Calculated properties

Calculations on bis(acetylacetonato)dicarbonylruthenium adsorbed on clean (001) surface of C54-type TiSi2 (1.57 nm² supercell) with r²SCAN+rVV10 (remark: a lower, reacted state exists; includes a rearrangement of the surface; the adsorbed molecule has a nearly broken bond; the slab has a lower form) yield a dipole moment change per cell upon adsorption (positive end outward = positive) of 0.35 e Å, a Δφ on adsorption of -0.43 eV, a zero-point energy correction to the adsorption energy of -0.06 eV and an entropy change on adsorption (harmonic approximation, 250 °C, 1 bar) of -276 J/(mol K).

Calculations on randomly placed interstitial N atoms in rhodium in Fm-3m (12.0 defects per 100 lattice sites, static lattice, directionally averaged) with LDA + Kubo-Greenwood on PBEsol geometries (remark: not checked against measurements) yield a residual (zero-temperature) resistivity of 25.7 μΩ-cm and a ρ_res/c (c = defect concentration) of 2.1 μΩ cm per % of sites.

Calculations on the (011) head-to-tail 90° domain wall in ferroelectric orthorhombic HfO2 (Pca21) (a twin that exchanges b and c, by the operation (a,c,-b)) with PBEsol (remark: not checked against measurements) yield a DW energy of 585.5 mJ/m², an energy barrier for collective wall migration by one step (O remains in its cation tetrahedron) of 129.8 mJ/m² and a polarisation change across the wall, with oxygen remaining in its cation tetrahedron of 77.1 μC/cm².

With rev-vdW-DF2, we obtain for dissociation of adsorbed AlH3(N(CH3)3) into adsorbed AlH2(N(CH3)3) and an adsorbed H atom on the (111) surface of Cu (remark: this method missed its lab check; it probably has a faster way to split) an activation energy (E_a) relative to the adsorbed reactant state of 0.08 eV and a TS energy vs. gas-phase reactant of -1.47 eV.

With HSE06, we obtain for a threefold-coordinated Ga with a dangling bond, bonded to two As and one O, near the interface of Al2O3 on the Ga-terminated GaAs(001) surface (0.8 Å into the GaAs from interface 1, the upper cation-terminated (001) face of GaAs against Al2O3, total charge 0, reaction: Ga-H → H in one of that atom's back bonds) (remark: one path at one site in one model; not checked against measurements) a forward energy barrier of 1.89 eV, a reverse energy barrier of 0.36 eV and a ΔE = E_final − E_initial of 1.53 eV.

With r²SCAN + a Boltzmann size-effect model, we obtain for L10 ZnPd in P4/mmm ((100) surface orientation, [010] transport direction, no grain boundaries, purely diffuse surface scattering) (remark: not checked against measurements; its bulk resistivity comes from a calculation that missed its lab check) a 295 K resistivity of a square nanowire, 5 nm × 5 nm cross-section of 46.9 μΩ-cm, a 295 K resistivity of a square nanowire, 10 nm × 10 nm cross-section of 26.1 μΩ-cm and a 295 K resistivity of a square nanowire, 20 nm × 20 nm cross-section of 15.4 μΩ-cm.

With r²SCAN, we obtain for a Zn atom (bonded to 4 O; 3.01 Å from the defect) at an O vacancy holding one H (charge +1; as H on metal; the missing O was bonded to 2 In and 2 Zn; nearest metals Zn at 1.8 Å, In at 2.2 Å, In at 2.4 Å, Zn at 2.6 Å and Zn at 3.0 Å) in amorphous ternary oxide containing indium and zinc in a mole ratio of 1 to 3 (remark: such values missed their lab check; a learned potential made the glass; the sign means little, as η is near 1) a C_Q (e²qQ/h) of ⁶⁷Zn of -14.3 MHz and a quadrupolar asymmetry parameter η_Q of 0.91.

Calculations on an O atom (neighbours In at 2.11 Å (which has 6 O), In at 2.12 Å (6 O), In at 2.14 Å (5 O), In at 2.32 Å (6 O); 3.54 Å from the defect) at an O vacancy (charge +2; the missing O was bonded to 3 In; nearest metals In at 1.9 Å, In at 2.2 Å, In at 2.6 Å, In at 3.5 Å and In at 3.7 Å) in amorphous indium gallium zinc oxide with an atomic ratio of In:Ga:Zn = 10:1:1 with LAK with a full core hole on r²SCAN geometries (remark: such values missed their lab check; a learned potential made the glass; the structure isn't a minimum in HSE06; includes a lasting rearrangement of the glass) yield an O K-edge absorption onset shift relative to the same atom without the defect of 0.07 eV and an O K-edge absorption centroid shift relative to the same atom without the defect of -0.22 eV.